Calculated properties

crystal & symmetry & case & functional & result \\
\hline
monoclinic Fe5Ge2 & No. 12 & (112) surface & r2SCAN & E_vac − EF 4.58 eV \\
orthorhombic BaLu2O4 & No. 63 & - & Boltzmann equation in r2SCAN & proportion of κL due to wave-like phonon tunnelling at 300 K (Boltzmann equation, r2SCAN) 4.38 %; κph anisotropy ratio (max/min, 300 K, r2SCAN-BTE) 1.66; 300 K lattice thermal conductivity (LTC) in the lowest-κ direction from r2SCAN Boltzmann transport calculations 6.07 W/(m K); mean phonon Γ/ω at 300 K (r2SCAN BTE) 2.33 %; r2SCAN direction-averaged lattice thermal conductivity κL at 300 K 7.48 W/(m K) \\
cubic ZnBe3Te4 & No. 215 & (210) surface & r2SCAN+rVV10 & surface energy γ 0.69 J/m² \\
MnP-type platinum monogermanide & - & (011) surface & r2SCAN+rVV10 & E_vac − EF 4.87 eV \\
orthorhombic germanium diarsenide & No. 55 & - & r2SCAN+D4 & highest directional κL at 300 K (r2SCAN+vdW) 30.2 W/(m K) \\
Cu2WTe4 & I-42m & - & r2SCAN+rVV10 & atomic volume 27.8 Å3/atom \\
triclinic Fe13Ge2 & No. 2 & (010) surface & r2SCAN & E_vac − EF 4.26 eV \\
X2-Sc2SiO5 & C2/c & - & r2SCAN & largest principal value of the r2SCAN BTE lattice thermal conductivity tensor at 300 K 4.03 W/(m K) \\